HISS predicts that an O vacancy with added NH near the interface of amorphous HfO2 on amorphous In2O3 (depth in a-In2O3 = 2.4 Å, relative to interface 1) (remark: one site in one model; a metastable level in HSE06; the glass itself may hold the carrier; the passivant doesn't stay bonded at the defect; the defect moves or rebonds away from this site; includes a wider rearrangement of the stack; the same calculation in HSE06 missed its lab check) has a transition level above valence band of amorphous In2O3 (+5/+4) of 2.06 eV.